Compound	Space group	System	Functional	Remark	Result
V4FeGe3	C2/c	Co replacing Fe, substitution level 1/4	r2SCAN	doubtful: the cells may be in different spin or electronic states, so their differences needn't come from the stated change	doped-site bond distance d_avg, averaged over the 6 nearest neighbours 2.428 angstrom; ΔV_atom/V_atom -0.070 %
Sn4SeTe3	P2/c	N replacing Se, substitution level 1/4	r2SCAN	doubtful: the cells may differ in a second way, such as a distortion that only some of them made, so their differences needn't come from the stated change	doped-site bond distance d_avg, averaged over the 6 nearest neighbours 2.751 angstrom; ΔV_atom/V_atom 1.227 %
Li2SnI4	P-1	Ga substituting for Sn, 1 in 5	PBEsol	doubtful: the cells may differ in a second way, such as a distortion that only some of them made, so their differences needn't come from the stated change	doped-site bond distance d_avg, averaged over the 6 nearest neighbours 2.991 angstrom; ΔV_atom/V_atom 5.837 %
Sn2Sb2STe4	P-3m1	Hg replacing Sb, substitution level 1/8	r2SCAN+rVV10	doubtful	doped-site bond distance d_avg, averaged over the 6 nearest neighbours 3.239 angstrom
Mg2Mo3O8	P63mc	Sr substituting for Mo, 1 in 6	r2SCAN	-	doped-site bond distance d_avg, averaged over the 6 nearest neighbours 2.311 angstrom
Fr2AgBiCl6	Fm-3m	Zn replacing Bi, substitution level 1/4	r2SCAN	doubtful: a reported test of magnetic order or of stability may not show what is said of it	doped-site bond distance d_avg, averaged over the 6 nearest neighbours 2.524 angstrom
CrTiTaC3	Cm	Mn substituting for Cr (site 2 of 2), 1 in 4	PBEsol	doubtful: the cells may differ in a second way, such as a distortion that only some of them made, so their differences needn't come from the stated change	doped-site bond distance d_avg, averaged over the 6 nearest neighbours 2.058 angstrom
HfTaNb4N6	P-6m2	Bi substituting for Nb (site 1 of 2), 25% Bi	r2SCAN	-	doped-site bond distance d_avg, averaged over the 6 nearest neighbours 2.853 angstrom; ΔV_atom/V_atom 14.08 %